DFT results

With HSEsol, we obtain for cubic Laves phase LaNi$_{2}$ a density of states within about 0.2 eV of the Fermi level of 0.397 states/eV per atom.

With N12, we obtain for rhombohedral Sn$_{3}$Te$_{4}$ in R$\bar{3}$m a density of states within about 0.2 eV of the Fermi level of 0.582 states/eV per atom.

Calculations on SrPdP in P-6m2 with DFT (PBEsol) yield a density of states within about 0.2 eV of the Fermi level of 0.464 states/eV per atom, a mean Fermi velocity of 5.828 10⁵ m/s, a shear modulus (Hill average) of 35.33 GPa, a Young's modulus (Hill average) of 92.80 GPa, an elastic constant C11 of 160.2 GPa and an elastic constant C12 of 93.71 GPa.

Calculations on ScRh3 in Pm-3m (on the lattice of TaRh3) with r2SCAN meta-GGA yield a density of states within about 0.2 eV of the Fermi level of 0.782 states/eV per atom and a mean Fermi velocity of 4.505 10⁵ m/s.

Calculations on trigonal VTi$_{2}$SiC$_{4}$ in P3m1 with AM05 yield a density of states within about 0.2 eV of the Fermi level of 0.355 states/eV per atom.

With mBEEF, we obtain for monoclinic PbSi$_{3}$C$_{3}$Sn in Pm (biaxially strained by +2% in the (001) plane) a density of states within about 0.2 eV of the Fermi level of 0.287 states/eV per atom, an energy relative to the unstrained cell of 8.454 meV/atom and a mean in-plane stress, positive in tension of 4.338 GPa.

With AM05, we obtain for orthorhombic Ta$_{2}$Mo$_{2}$CN$_{3}$ in Pmm2 a density of states within about 0.2 eV of the Fermi level of 0.340 states/eV per atom.

With r2SCAN+rVV10, we obtain for TiRhCuGa in F-43m (-1.2% biaxial strain in the (111) plane) a density of states within about 0.2 eV of the Fermi level of 0.741 states/eV per atom, a mean Fermi velocity of 3.046 10⁵ m/s, an energy relative to the unstrained cell of 3.889 meV/atom and a mean in-plane stress, positive in tension of -3.830 GPa.

Calculations on hcp Ir in P63/mmc (+3.6% biaxial strain in the (11-20) plane) with OFR2 yield a density of states within about 0.2 eV of the Fermi level of 1.297 states/eV per atom, a mean Fermi velocity of 5.011 10⁵ m/s, an energy relative to the unstrained cell of 75.12 meV/atom and a mean in-plane stress, positive in tension of 22.44 GPa.

Calculations on VSi in P213 with DFT (PBEsol) yield a density of states within about 0.2 eV of the Fermi level of 0.492 states/eV per atom.

With HSE06 hybrid DFT, we obtain for SrCaPtZn in F-43m a density of states within about 0.2 eV of the Fermi level of 0.627 states/eV per atom and a mean Fermi velocity of 7.036 10⁵ m/s.

Calculations on orthorhombic Cd$_{2}$Al in Cmmm with r2SCAN meta-GGA yield a density of states within about 0.2 eV of the Fermi level of 0.309 states/eV per atom.

Calculations on Hf2Sn in Cmmm (+1% biaxial strain in the (100) plane) with r2SCAN meta-GGA yield a density of states within about 0.2 eV of the Fermi level of 0.630 states/eV per atom, an energy relative to the unstrained cell of 1.788 meV/atom and a mean in-plane stress, positive in tension of 1.327 GPa.

With HSE06 hybrid DFT, we obtain for SrHgSn in P63mc (-2% uniaxial strain along [0001]) a density of states within about 0.2 eV of the Fermi level of 0.076 states/eV per atom, an energy relative to the unstrained cell of 1.109 meV/atom and a uniaxial stress, positive in tension of -0.683 GPa.

With DFT (PBEsol), we obtain for orthorhombic Pd$_{2}$Al in Cmc2$_{1}$ a density of states within about 0.2 eV of the Fermi level of 0.350 states/eV per atom.

Calculations on cubic MgZnIn in F$\bar{4}$3m (in the unit cell of MgAuIn) with DFT (PBEsol) yield a density of states within about 0.2 eV of the Fermi level of 0.343 states/eV per atom, a mean Fermi velocity of 10.52 10⁵ m/s, a Drude plasma energy (mean over directions) of 6.966 eV and a resistivity times mean free path, ρλ (mean over directions) of 11.63 10⁻¹⁶ Ω m².

With DFT (PBEsol), we obtain for Ta2NbV3C3 in P3m1 (remark: doubtful: the average over energy may be far from the value at the Fermi level itself, and can even change the other way) a density of states within about 0.2 eV of the Fermi level of 0.424 states/eV per atom.

Calculations on tetragonal Au$_{2}$ZnSnTe$_{4}$ in I$\bar{4}$2m (in the unit cell of Ag$_{2}$ZnSnTe$_{4}$) with r2SCAN meta-GGA yield a density of states within about 0.2 eV of the Fermi level of 0.125 states/eV per atom.

With HSE12+SOC, we obtain for cubic InCuSb in F$\bar{4}$3m (remark: doubtful) a density of states within about 0.2 eV of the Fermi level of 0.379 states/eV per atom and a mean Fermi velocity of 10.35 10⁵ m/s.

With WC, we obtain for Heusler HfPd$_{2}$Sn in Fm$\bar{3}$m a density of states within about 0.2 eV of the Fermi level of 0.411 states/eV per atom and a mean Fermi velocity of 5.230 10⁵ m/s.

Calculations on orthorhombic TaRuIrCo in Pmmm with HSE06 hybrid DFT yield a density of states within about 0.2 eV of the Fermi level of 0.465 states/eV per atom and a mean Fermi velocity of 5.798 10⁵ m/s.

Calculations on TiHfSb in I4/mmm (on the lattice of TiTaSb) with WC yield a density of states within about 0.2 eV of the Fermi level of 1.004 states/eV per atom.

With rVV10, we obtain for 1T-PdS2 in P-3m1 a density of states within about 0.2 eV of the Fermi level of 0.335 states/eV per atom and a mean Fermi velocity of 3.942 10⁵ m/s.

Calculations on orthorhombic NbCoMo$_{4}$ in Cmm2 (biaxially strained by +1.6% in the (001) plane) with HISS yield a density of states within about 0.2 eV of the Fermi level of 0.427 states/eV per atom, an energy relative to the unstrained cell of 9.558 meV/atom and a mean in-plane stress, positive in tension of 5.825 GPa.

With SG4, we obtain for WC-type osmium monoboride a density of states within about 0.2 eV of the Fermi level of 0.265 states/eV per atom and a mean Fermi velocity of 7.428 10⁵ m/s.

Calculations on tetragonal BaCdAu$_{2}$Ga in I$\bar{4}$m2 with AM05 yield a density of states within about 0.2 eV of the Fermi level of 0.526 states/eV per atom.

Calculations on La2Y2PSbBi2 in P2/m (-2.4% biaxial strain in the (100) plane) with HSE06 hybrid DFT yield a density of states within about 0.2 eV of the Fermi level of 0.092 states/eV per atom, an energy relative to the unstrained cell of 11.91 meV/atom and a mean in-plane stress, positive in tension of -2.590 GPa.

With LAK, we obtain for NiSn in Pm-3m a density of states within about 0.2 eV of the Fermi level of 0.528 states/eV per atom and a mean Fermi velocity of 6.058 10⁵ m/s.

With PBEsol+SOC, we obtain for trigonal CoCu$_{2}$In$_{2}$ in P3m1 a density of states within about 0.2 eV of the Fermi level of 0.738 states/eV per atom and a largest orbital moment on one atom, in size of 0.070 μB.

Calculations on hexagonal Mn$_{2}$Ge in P6$_{3}$/mmc ((0001)-plane biaxial strain: +1%, cell clamped out of plane) with WC yield a density of states within about 0.2 eV of the Fermi level of 0.924 states/eV per atom, a spin polarisation near the Fermi level of -27.42 % and a largest spin moment on one atom of 2.685 μB.

Calculations on TiTaCSi in Pmm2 (on the lattice of TiVCSi) with vdW-DF2 yield a density of states within about 0.2 eV of the Fermi level of 0.597 states/eV per atom.

With DFT (PBEsol), we obtain for rhombohedral VMoC$_{2}$ in R3m a density of states within about 0.2 eV of the Fermi level of 0.481 states/eV per atom, a mean Fermi velocity of 3.750 10⁵ m/s, a shear modulus (Hill average) of 218.6 GPa, a Young's modulus (Hill average) of 541.4 GPa, an elastic constant C11 of 615.9 GPa and an elastic constant C12 of 163.9 GPa.